Compound  Space group  Case  Method  Result
MgHg3O4  I4/mmm  -  MACE-MPA-0 (machine-learned potential)  G_Hill 23.70 GPa; Hill-averaged Young's modulus 66.01 GPa; second-order elastic constant C11 154.5 GPa; second-order elastic constant C12 136.5 GPa; second-order elastic constant C13 89.04 GPa; second-order elastic constant C33 90.75 GPa
Bi1 La1 O3  R-3  pressure: 2 GPa  r²SCANh  theoretical energy band gap 3.91 eV